{"compound": "Cu4Ge3O8", "space_group": "R-3m, no. 166", "system": "temperature: 600, doping: 21", "method": "scattering in proportion to the density of states in r2SCAN with spin-orbit coupling", "Seebeck coefficient with 10²¹ holes per cm³ at 600 K, with scattering in proportion to the density of states [μV/K]": 163}
{"compound": "kesterite Cu2ZnSiS4", "space_group": "I-4, no. 82", "system": "temperature: 600, bands: hse06, doping: 21", "method": "Boltzmann transport with scattering in proportion to the density of states (r2SCAN's bands fitted to HSE06's, with spin-orbit coupling)", "Seebeck coefficient with 10²¹ holes per cm³ at 600 K, with scattering in proportion to the density of states [μV/K]": 129}